DFT results

Formula; Functional; Remark; Result
the reaction CHC* + O* → C2* + OH* on Ir(100); non-spin-polarized r2SCAN+rVV10//rev-vdW-DF2 in VASP; "the same calculation in rev-vdW-DF2 missed its lab check; these minima needn't be the lowest"; "forward barrier from the local minimum just before the transition state 1.255 eV; reverse barrier from the local minimum just after the transition state 0.627 eV"
CH3NH* → CH2NH* + H* on NiSi(010); non-spin-polarized r2SCAN+rVV10//rev-vdW-DF2 in VASP; "the same calculation in rev-vdW-DF2 missed its lab check; these minima needn't be the lowest"; "forward barrier from the local minimum just before the transition state 0.516 eV; reverse barrier from the local minimum just after the transition state 0.018 eV"
reaction CH3CH(CH3)CH3* → CH3CH(CH2)CH3* + H* on θ-CuAl2(101); non-spin-polarized r2SCAN+rVV10//rev-vdW-DF2 in VASP; "the same calculation in rev-vdW-DF2 missed its lab check; these minima needn't be the lowest"; "forward barrier from the local minimum just before the transition state 1.383 eV; reverse barrier from the local minimum just after the transition state 1.119 eV"
reaction CHNH* → HCN* + H* on η2-CuAl(001); non-spin-polarized r2SCAN+rVV10//rev-vdW-DF2 in VASP; "the same calculation in rev-vdW-DF2 missed its lab check; these minima needn't be the lowest"; "forward barrier from the local minimum just before the transition state 1.876 eV; reverse barrier from the local minimum just after the transition state 0.662 eV"
reaction SiBr3Cl* → SiBr2Cl* + Br* on hexagonal MoSi2(10-11); non-spin-polarized r2SCAN+rVV10//rev-vdW-DF2 in VASP; "the same calculation in rev-vdW-DF2 missed its lab check; these minima needn't be the lowest"; "forward barrier from the local minimum just before the transition state 0.637 eV; reverse barrier from the local minimum just after the transition state 1.708 eV"
reaction Ta((CH3)3CNH)(NH2)* + H* → Ta(NH2)* + (CH3)3CNH2* on ε-TaN(10-11); non-spin-polarized r2SCAN+rVV10//rev-vdW-DF2 in VASP; "the same calculation in rev-vdW-DF2 missed its lab check; these minima needn't be the lowest"; forward barrier from the local minimum just before the transition state 2.094 eV
reaction Pt(MeCp)(CH3)2* → Pt(CH3)2* + (MeCp)* on PtSi(011); non-spin-polarized r2SCAN+rVV10//rev-vdW-DF2 in VASP; "the same calculation in rev-vdW-DF2 missed its lab check; these minima needn't be the lowest"; "forward barrier from the local minimum just before the transition state 0.352 eV; reverse barrier from the local minimum just after the transition state 0.280 eV"